crystal, system, theory, remark, result
amorphous oxide with a metal composition of In:Ga:Zn = 1:1:2, "In atom (neighbours O at 2.07, 2.08, 2.25 and 2.26 Å; H at 1.71 Å; nearest metal Zn at 2.96 Å; 1.71 Å from the defect) at an O vacancy holding two H (charge 0; as two H on metals; the missing O was bonded to 2 In and 2 Zn; nearest metals Zn at 2.1 Å, Zn at 2.2 Å, In at 2.2 Å, In at 2.5 Å and Zn at 3.5 Å)", LAK on r2SCAN geometries, "such values missed their lab check, which had only other elements; a learned potential made the glass; the sign means little, as η is near 1", ¹¹⁵In C_Q 275 MHz; quadrupole asymmetry parameter η 0.97
α-GaN, "Sr_Ga defect, most stable geometry for each charge state", DFT-r2SCAN, not checked against measurements, "relaxation volume ΔV_rel of the 0 charge state 15.4 Å^3; slope of the defect formation energy versus biaxial strain in the (001) plane (tensile positive) for charge state 0 -323 meV/%; strain derivative of the defect formation energy for uniaxial stress along [100] (tensile strain positive), charge state 0, minimum over defect orientations -115 meV/%; dE_f/dε for uniaxial stress ∥ [100] (ε > 0 in tension, q = 0, max. over orientations) -96 meV/%"
clean Ru(0001) surface, "reaction Ru(tmm)(CO)3 → C7H5O3Ru* + H* (by C-H scission; Ru(tmm)(CO)3 = tricarbonyl(trimethylenemethane)ruthenium), lateral cell area: 1.01 nm²", r2SCAN+rVV10, -, net Bader charge of the reacting C atom at the TS -0.31 e; net Bader charge of the reacting H atom at the TS -0.05 e
the transition state of the gas-phase protolysis Ni(acac)2 + N2H4 → Ni(NH2NH)(acac) + Hacac, "singlet path, step 1 of 2; Hacac: acetylacetone (enol), acac: acetylacetonate", ωB97X-D3(BJ), spin-contaminated, Ni–O distance (bond broken in the reaction) 2.03 Å; Mayer bond index of the Ni-O bond that the reaction cleaves 0.35; H–N distance (bond broken in the reaction) 1.03 Å; Mayer bond index of the H-N bond that the reaction cleaves 0.94; distance between the Ni and N atoms that become bonded in the reaction 1.95 Å; Mayer bond order (MBO) of the Ni–N bond created during the reaction 0.82
(101) twin grain boundary in monoclinic HfO2, -, DFT-HSE06, not checked against measurements, work of separation 2.78 J m⁻²
gas-phase reaction La(SMe)3 → La(SMe)2 + SMe, -, ωB97M-V//PBE0-D3(BJ), not checked against measurements, enthalpy of bond dissociation at 298 K 382.8 kJ/mol; reaction Gibbs free energy at 298 K and 1 bar 329 kJ/mol; reaction Gibbs free energy at 500 K and 1 bar 290 kJ/mol; reaction Gibbs free energy at 700 K and 1 bar 251 kJ/mol
elementary step CH2C* → CH2* + C* on C54-TiSi2(131) with Si/Ti termination (indexed with a < b < c), -, harmonic transition-state theory on rev-vdW-DF2, this method missed its lab check on barriers, log10(kf/s⁻¹) at 200 °C -3.8; log10(kf/s⁻¹) at 300 °C -0.8; log10(kf/s⁻¹) at 400 °C 1.3
abstraction reaction MoOCl4 + CH3 → MoOCl3 + CH3Cl in the gas phase, -, PBE0-D3(BJ)//ωB97X-D3(BJ), the same calculation in ωB97M-V missed its lab check on activation energies, "Δ‡H at 298 K (doublet PES, referenced to separated reactants) -15.0 kJ/mol"
the reactant complex of the gas-phase oxidative addition Ru(chd)(CO)2 + H2O → RuH(chd)(OH)(CO)2, "singlet; chd: 1,3-cyclohexadiene", PBE0-D3(BJ)//ωB97X-D3(BJ), not checked against measurements, enthalpy at 298 K with respect to the infinitely separated reactants -48.1 kJ/mol
bulk monoclinic (P21/c) Hf0.5Zr0.5O2, "ordered alloy, clamped to the polar phase's lattice in its (001) plane, twofold axis a along the polar phase's long axis", r2SCAN+rVV10, not checked against measurements, edge a of its 12-atom cell 5.245 Å; edge b of its 12-atom cell 5.035 Å; edge c of its 12-atom cell 5.249 Å
a-Al2O3 slab with 7.2 surface OH per nm², "reaction [C5H7O2]* + MoO2Cl2 → Cl* + [C5H7O2]MoO2Cl* at a full inhibitor layer of acetylacetone (enol) (bound by Hacac + OH* → C5H7O2* + H2O; 3.6 per nm²), in-plane cell area 1.11 nm², pressure of the gas 10 Pa", transition-state theory on HSE06-D3(BJ)//r2SCAN+rVV10, "not checked against measurements; from a constrained structure, not a true saddle; one patch of a glass that a learned potential made; the slab has a lower form; with estimated vibrations", "common logarithm of the forward reaction rate coefficient (per second, from the adsorbed state) at 400 °C 3.3"
"dried amorphous SiO2 substrate with exposed, strained silicon sites and 1.4 × 10¹⁴ free OH groups per cm²", "Br atom (in Br3Hf; bonded to Hf, and to Si of the surface) of reacted HfBr4 (split into Br3Hf (on O and Si) and Br (on Si)), at a coverage of 0.69/nm²", PBEsol ΔSCF on r2SCAN+rVV10 geometries, "its lab check passed, but had no case like this; one small patch, and a learned potential made the glass; the surface is metastable, as it has a lower form; other products may be lower", bromine 3d5/2 ionisation energy referred to the adsorbate-free surface's vacuum level after calibration against a single measured line 75.85 eV
H_P in free-standing monolayer phosphorene, -, dielectric-dependent range-separated hybrid r2SCAN, -, lowest-energy charge state for a mid-gap Fermi level 0.00 e; maximum stable charge state 0.00 e; most negative stable charge state -1 e
Ta in place of one Pd atom 1.9 Å below the Pd(100) surface, -, rev-vdW-DF2, -, Ta height above the topmost atoms of the clean surface -1.85 Å; Ta displacement from the ideal lattice site 0.08 Å; minimum Ta–Pd interatomic distance 2.69 Å; partial charge on Ta from Bader analysis 1.58 e; Δr_max (host atoms) 0.05 Å
decomposition of surface-bound Ti(CH3)Br3 to surface-bound TiBr3 and CH3 on aluminum-terminated Al3Ti(110), -, harmonic transition-state theory on RPBE//rev-vdW-DF2, "the program warned about an electronic state; a stray imaginary mode, so a lower structure may lie near; no saddle was found on the path", "log10 of the reverse rate constant in s⁻¹ at 300 °C, per site at unit coverages 9.4"
a-In-Zn-O (cation ratio In:Zn = 1:3), "In atom (bonded to 5 O; 2.18 Å from the defect) at an O vacancy (charge +2; the missing O was bonded to 1 In and 3 Zn; nearest metals Zn at 2.1 Å, In at 2.2 Å, Zn at 2.3 Å, Zn at 2.4 Å and In at 3.4 Å)", HSE06 on r2SCAN geometries, "such values missed their lab check, which had only other elements; a learned potential made the glass; includes a lasting rearrangement of the glass", ¹¹⁵In C_Q 238 MHz